Relaxed structures from a DFT study of C on Si's site next to O on C's site in SiC (F-43m); 3C polytype

They can include metastable forms, forms that only their symmetry keeps from distorting, and reference structures, such as a clean host or a free molecule. Many lattices were held, and may come from another functional. Learned potentials proposed many of the starting structures, and made any amorphous part.

A supercell with the defect (45 C, 1 O and 44 Si atoms, charge +2), relaxed in r2SCAN:
90
Lattice="6.535 6.535 -4.3567 -6.535 4.3567 -6.535 -6.535 4.3567 6.535" pbc="T T T"
O -1.268 9.626 -9.616
Si -0.011 8.669 -8.66
Si -2.224 10.879 -8.663
C 1.061 9.805 -7.656
C -1.101 7.617 -7.609
C -3.285 9.804 -7.604
Si -4.34 6.551 -6.584
Si -2.192 8.71 -6.518
Si 2.189 8.702 -6.538
Si -4.379 10.914 -6.516
Si -0.001 10.886 -6.529
C -5.561 5.328 -5.645
C 1.091 7.625 -5.451
C -1.087 5.437 -5.445
C -3.289 7.606 -5.444
C -5.457 9.812 -5.444
C -1.106 9.809 -5.445
C -3.304 12.022 -5.442
C -5.559 14.36 -5.332
Si -4.378 4.329 -4.42
Si 0.009 4.36 -4.352
Si -6.56 6.508 -4.423
Si -2.184 6.523 -4.361
Si 2.174 6.541 -4.355
Si -4.371 8.71 -4.362
Si -0.006 8.714 -4.36
Si -2.196 10.91 -4.355
Si -6.534 10.894 -4.35
Si -4.379 13.139 -4.332
C -1.082 3.258 -3.254
C -7.618 5.41 -3.302
C -3.3 5.429 -3.304
C 1.087 5.466 -3.259
C -5.453 7.583 -3.309
C -1.101 7.627 -3.277
C 3.305 7.591 -3.271
C -7.617 9.804 -3.267
C -3.285 9.812 -3.277
C 1.104 9.792 -3.277
C -5.474 12.023 -3.265
Si -2.185 4.354 -2.188
Si 2.165 4.375 -2.176
Si -8.717 6.534 -2.182
Si -4.361 6.521 -2.194
Si -0.011 6.562 -2.169
Si -6.526 8.694 -2.196
Si -2.188 8.717 -2.193
Si 2.182 8.714 -2.173
Si -8.702 10.883 -2.178
Si -4.345 10.898 -2.164
C -3.233 3.231 -1.093
C 1.09 3.284 -1.091
C -5.434 5.429 -1.095
C -1.098 5.462 -1.093
C -7.612 7.61 -1.104
C -3.27 7.627 -1.099
C 1.081 7.665 -1.057
C -9.786 9.803 -1.094
C -5.437 9.8 -1.094
C -1.088 9.806 -1.11
C -3.229 11.976 -1.059
C -0.887 0.976 -0.977
Si -2.115 2.152 0.019
Si -4.335 4.341 -0.004
Si -0.009 4.377 -0.004
Si -6.521 6.529 -0.006
Si -2.181 6.552 -0.002
Si -8.693 8.703 -0.005
Si -4.345 8.713 -0.003
Si -0.023 8.785 0.023
Si -6.529 10.877 0.008
Si -2.111 10.87 0.023
C -1.094 3.282 1.088
C -7.617 5.446 1.083
C -3.259 5.453 1.085
C -9.78 7.62 1.092
C -5.437 7.633 1.087
C -1.079 7.669 1.128
C -3.229 9.815 1.126
Si -6.526 4.354 2.158
Si -2.179 4.37 2.18
Si -8.694 6.526 2.184
Si -4.354 6.538 2.16
Si -2.222 8.675 2.196
C -5.435 5.452 3.249
C -3.275 3.268 3.276
C -3.277 7.62 3.284
Si -4.336 4.405 4.336
Si -6.483 6.555 4.335
C -6.245 4.646 6.244

A supercell with the defect (45 C, 1 O and 44 Si atoms, charge +2), relaxed in HSE06:
90
Lattice="6.535 6.535 -4.3567 -6.535 4.3567 -6.535 -6.535 4.3567 6.535" pbc="T T T"
O -1.272 9.623 -9.613
Si -0.013 8.669 -8.66
Si -2.225 10.877 -8.663
C 1.06 9.805 -7.657
C -1.102 7.616 -7.608
C -3.286 9.802 -7.603
Si -4.34 6.551 -6.585
Si -2.193 8.709 -6.517
Si 2.189 8.703 -6.539
Si -4.379 10.914 -6.516
Si -0.001 10.886 -6.528
C -5.563 5.326 -5.649
C 1.09 7.625 -5.452
C -1.087 5.437 -5.444
C -3.29 7.605 -5.443
C -5.456 9.812 -5.444
C -1.107 9.809 -5.446
C -3.305 12.023 -5.442
C -5.56 14.364 -5.33
Si -4.379 4.33 -4.422
Si 0.009 4.36 -4.351
Si -6.559 6.507 -4.424
Si -2.184 6.523 -4.36
Si 2.174 6.541 -4.356
Si -4.371 8.71 -4.362
Si -0.006 8.714 -4.361
Si -2.196 10.911 -4.355
Si -6.534 10.894 -4.349
Si -4.38 13.14 -4.332
C -1.081 3.258 -3.253
C -7.618 5.409 -3.303
C -3.301 5.429 -3.304
C 1.087 5.466 -3.259
C -5.454 7.582 -3.31
C -1.101 7.628 -3.277
C 3.305 7.591 -3.271
C -7.617 9.804 -3.267
C -3.285 9.813 -3.277
C 1.105 9.791 -3.277
C -5.474 12.024 -3.265
Si -2.186 4.354 -2.188
Si 2.164 4.375 -2.175
Si -8.716 6.534 -2.183
Si -4.36 6.522 -2.194
Si -0.011 6.563 -2.169
Si -6.526 8.694 -2.196
Si -2.188 8.718 -2.193
Si 2.183 8.714 -2.174
Si -8.702 10.882 -2.178
Si -4.345 10.899 -2.164
C -3.232 3.23 -1.094
C 1.09 3.284 -1.091
C -5.433 5.429 -1.095
C -1.098 5.463 -1.093
C -7.612 7.61 -1.104
C -3.269 7.627 -1.099
C 1.081 7.666 -1.056
C -9.786 9.802 -1.093
C -5.437 9.8 -1.095
C -1.088 9.807 -1.11
C -3.228 11.976 -1.058
C -0.883 0.974 -0.975
Si -2.114 2.151 0.018
Si -4.334 4.34 -0.005
Si -0.009 4.377 -0.004
Si -6.521 6.529 -0.006
Si -2.181 6.552 -0.002
Si -8.692 8.703 -0.005
Si -4.344 8.714 -0.002
Si -0.022 8.787 0.024
Si -6.53 10.876 0.008
Si -2.109 10.871 0.023
C -1.094 3.282 1.087
C -7.617 5.446 1.083
C -3.258 5.453 1.085
C -9.78 7.62 1.092
C -5.437 7.634 1.087
C -1.079 7.67 1.128
C -3.228 9.815 1.126
Si -6.525 4.354 2.158
Si -2.179 4.37 2.18
Si -8.694 6.526 2.184
Si -4.354 6.537 2.16
Si -2.222 8.675 2.198
C -5.435 5.452 3.249
C -3.275 3.268 3.276
C -3.278 7.619 3.285
Si -4.336 4.405 4.335
Si -6.482 6.555 4.335
C -6.241 4.649 6.241

A supercell with the defect (45 C, 1 O and 44 Si atoms, charge +2), relaxed in PBEsol:
90
Lattice="6.535 6.535 -4.3567 -6.535 4.3567 -6.535 -6.535 4.3567 6.535" pbc="T T T"
O -1.263 9.632 -9.622
Si -0.01 8.67 -8.661
Si -2.224 10.879 -8.664
C 1.062 9.807 -7.656
C -1.103 7.616 -7.608
C -3.286 9.802 -7.604
Si -4.342 6.548 -6.581
Si -2.193 8.709 -6.518
Si 2.188 8.704 -6.54
Si -4.378 10.914 -6.517
Si 0 10.886 -6.527
C -5.567 5.322 -5.648
C 1.089 7.626 -5.453
C -1.086 5.437 -5.444
C -3.29 7.605 -5.442
C -5.456 9.811 -5.444
C -1.108 9.81 -5.445
C -3.304 12.024 -5.443
C -5.565 14.363 -5.326
Si -4.381 4.333 -4.424
Si 0.009 4.36 -4.35
Si -6.556 6.506 -4.426
Si -2.183 6.523 -4.36
Si 2.172 6.542 -4.356
Si -4.371 8.71 -4.362
Si -0.007 8.715 -4.361
Si -2.197 10.912 -4.356
Si -6.533 10.894 -4.349
Si -4.381 13.142 -4.336
C -1.083 3.258 -3.253
C -7.616 5.41 -3.303
C -3.301 5.429 -3.305
C 1.086 5.467 -3.258
C -5.453 7.581 -3.31
C -1.101 7.628 -3.277
C 3.305 7.592 -3.273
C -7.616 9.803 -3.266
C -3.286 9.813 -3.277
C 1.105 9.791 -3.278
C -5.471 12.023 -3.266
Si -2.187 4.356 -2.189
Si 2.163 4.374 -2.175
Si -8.714 6.533 -2.184
Si -4.36 6.522 -2.193
Si -0.011 6.564 -2.168
Si -6.524 8.693 -2.196
Si -2.189 8.719 -2.193
Si 2.183 8.713 -2.175
Si -8.703 10.881 -2.177
Si -4.344 10.901 -2.164
C -3.232 3.229 -1.094
C 1.088 3.282 -1.089
C -5.431 5.429 -1.093
C -1.099 5.463 -1.094
C -7.61 7.609 -1.104
C -3.27 7.628 -1.099
C 1.081 7.667 -1.056
C -9.788 9.8 -1.091
C -5.437 9.8 -1.096
C -1.088 9.807 -1.111
C -3.228 11.976 -1.058
C -0.883 0.969 -0.971
Si -2.113 2.15 0.014
Si -4.332 4.34 -0.004
Si -0.011 4.377 -0.003
Si -6.52 6.529 -0.005
Si -2.18 6.554 -0.001
Si -8.692 8.702 -0.005
Si -4.343 8.715 -0.002
Si -0.019 8.788 0.025
Si -6.529 10.876 0.008
Si -2.108 10.874 0.024
C -1.095 3.282 1.088
C -7.616 5.446 1.082
C -3.258 5.453 1.086
C -9.779 7.62 1.092
C -5.437 7.634 1.088
C -1.077 7.669 1.127
C -3.229 9.817 1.125
Si -6.525 4.353 2.157
Si -2.18 4.37 2.181
Si -8.695 6.526 2.183
Si -4.355 6.537 2.161
Si -2.222 8.675 2.196
C -3.275 3.267 3.276
C -5.437 5.45 3.25
C -3.279 7.618 3.287
Si -4.339 4.401 4.337
Si -6.487 6.553 4.337
C -6.245 4.645 6.245

A supercell with the defect (45 C, 1 O and 44 Si atoms, charge +2), relaxed in RPBE:
90
Lattice="6.535 6.535 -4.3567 -6.535 4.3567 -6.535 -6.535 4.3567 6.535" pbc="T T T"
O -1.258 9.637 -9.627
Si -0.007 8.668 -8.659
Si -2.226 10.882 -8.662
C 1.063 9.807 -7.656
C -1.103 7.616 -7.608
C -3.287 9.802 -7.603
Si -4.342 6.548 -6.581
Si -2.193 8.709 -6.517
Si 2.188 8.704 -6.539
Si -4.378 10.914 -6.517
Si 0 10.886 -6.527
C -5.565 5.324 -5.644
C 1.09 7.626 -5.453
C -1.086 5.437 -5.444
C -3.289 7.605 -5.442
C -5.456 9.811 -5.444
C -1.107 9.81 -5.445
C -3.304 12.023 -5.443
C -5.562 14.359 -5.328
Si -4.38 4.333 -4.422
Si 0.009 4.36 -4.35
Si -6.556 6.507 -4.424
Si -2.183 6.523 -4.36
Si 2.173 6.541 -4.356
Si -4.371 8.71 -4.362
Si -0.007 8.715 -4.361
Si -2.197 10.912 -4.356
Si -6.533 10.894 -4.349
Si -4.38 13.14 -4.336
C -1.083 3.258 -3.253
C -7.616 5.411 -3.302
C -3.301 5.429 -3.304
C 1.086 5.466 -3.258
C -5.453 7.582 -3.309
C -1.101 7.628 -3.277
C 3.304 7.593 -3.273
C -7.616 9.803 -3.266
C -3.285 9.813 -3.277
C 1.105 9.791 -3.278
C -5.47 12.022 -3.266
Si -2.187 4.356 -2.189
Si 2.163 4.374 -2.175
Si -8.715 6.533 -2.183
Si -4.36 6.522 -2.193
Si -0.011 6.564 -2.168
Si -6.524 8.693 -2.196
Si -2.189 8.718 -2.193
Si 2.183 8.713 -2.176
Si -8.703 10.881 -2.177
Si -4.344 10.9 -2.165
C -3.232 3.23 -1.093
C 1.088 3.282 -1.089
C -5.432 5.429 -1.094
C -1.099 5.463 -1.094
C -7.61 7.61 -1.104
C -3.27 7.627 -1.099
C 1.081 7.666 -1.056
C -9.787 9.8 -1.091
C -5.437 9.8 -1.096
C -1.088 9.807 -1.111
C -3.228 11.976 -1.058
C -0.888 0.972 -0.974
Si -2.114 2.151 0.014
Si -4.333 4.34 -0.005
Si -0.01 4.377 -0.003
Si -6.52 6.529 -0.005
Si -2.18 6.553 -0.001
Si -8.692 8.702 -0.005
Si -4.344 8.715 -0.002
Si -0.019 8.787 0.024
Si -6.529 10.876 0.008
Si -2.11 10.874 0.023
C -1.095 3.282 1.088
C -7.616 5.446 1.082
C -3.258 5.453 1.085
C -9.78 7.62 1.092
C -5.437 7.634 1.088
C -1.077 7.669 1.126
C -3.23 9.817 1.124
Si -6.526 4.353 2.157
Si -2.18 4.37 2.181
Si -8.695 6.526 2.183
Si -4.355 6.537 2.161
Si -2.224 8.673 2.193
C -5.437 5.45 3.25
C -3.275 3.267 3.275
C -3.279 7.618 3.286
Si -4.338 4.401 4.337
Si -6.487 6.553 4.337
C -6.246 4.645 6.245
